Simulation summary

ωB97M-V/C-PCM//B3LYP-D4 run on aqueous-phase Si–O bond-breaking reaction between H₃PO₄ and SiF₃-OH, 1 M etchant, 3 more waters treated explicitly, associative channel (remark: this method missed its lab check; no saddle was found, so a constrained structure stands in for it) finished: free energy at 25 °C of the third activated complex (cleavage of the Si-O bond) with the separated reactants taken as zero = 39.7 kJ mol⁻¹
ωB97M-V/C-PCM//B3LYP-D4 run on water-mediated cleavage of the Si-O bond of Si(C₆H₅)(OH)₂-OSiH₃ in the aqueous phase (cluster stand-in for a low-k film or silane monolayer), +3 explicit H2O, pure H2O, associative (remark: this method missed its lab check; in ωB97M-V/SMD it lies below a neighboring minimum, so is no barrier from that side) finished: G_rel of the 3rd TS (Si–O bond scission with H transfer, T = 25 °C, zero at isolated reactants) = 87.5 kJ mol⁻¹
ωB97M-V/C-PCM//B3LYP-D4 run on aqueous AlCl₂(H₂O)-PH₂ + HF reaction (Al–P cleavage, AlP cluster model), extra explicit waters: 3, etchant: 1 M, path: new group binds to the metal first (remark: this method missed its lab check; in ωB97M-V/SMD it lies below a neighboring minimum, so is no barrier from that side; includes the metal's uptake of water; the metal may hold too few waters) finished: free energy at 25 °C of the third activated complex (cleavage of the Al-P bond) with the separated reactants taken as zero = -119.0 kJ mol⁻¹
ωB97M-V/C-PCM//B3LYP-D4 run on oxidation of the Ge–Si bond in Ge(OH)₃-SiH₃ (a cluster model of SiGe) by aqueous H₂O₂ in the presence of HF, nonconcerted oxidation, 3 additional explicit H₂O, 1 M preformed etchant complex (remark: this method missed its lab check; in ωB97M-V/SMD it lies below a neighboring minimum, so is no barrier from that side) finished: ΔG‡ of TS3 (step with 2 H transfers) with respect to the separated reactants at 25 °C = -6.3 kJ mol⁻¹
LC-ωPBE-D3(BJ)/SMD//B3LYP-D4 run on aqueous Si–N bond cleavage in Si(NH₂)(OH)₂-N(SiH₃)₂ (Si3N4 cluster model) by H2O with the assistance of NH₃, 1 M etchant, 3 more waters treated explicitly, associative channel (remark: this method missed its lab check; in ωB97M-V/SMD it lies below a neighboring minimum, so is no barrier from that side) finished: relative Gibbs energy of the third transition state (hydrogen transfer, 25 °C, separated reactants = 0) = 52.3 kJ mol⁻¹, Gibbs energy ΔG of the fourth TS (silicon–nitrogen bond cleavage and hydrogen transfer) relative to the separate reactants at 25 °C = 54.0 kJ mol⁻¹
ωB97M-V/C-PCM//B3LYP-D4 run on oxidation of the Ge–Si bond in the SiGe cluster model Ge(OH)₃-SiH₃ by HO₂⁻ in water, stepwise oxidative pathway, 1 M etchant, 3 added explicit waters (remark: this method missed its lab check) finished: Gibbs energy of the third transition state relative to the separated reactants (Ge-O forming and O-O breaking, 25 °C) = -10.5 kJ mol⁻¹
r²SCAN-D4/SMD//B3LYP-D4 run on breaking of the Si-O bond in a cluster model of SiO₂, SiF₃-OSi(OH)₃, on reaction with HF₂⁻ in the aqueous phase, 1 M etchant, 6 more waters treated explicitly, associative channel (remark: this method missed its lab check; in ωB97M-V/SMD it lies below a neighboring minimum, so is no barrier from that side) finished: relative Gibbs energy of the third transition state (hydrogen transfer, 25 °C, separated reactants = 0) = -48.1 kJ mol⁻¹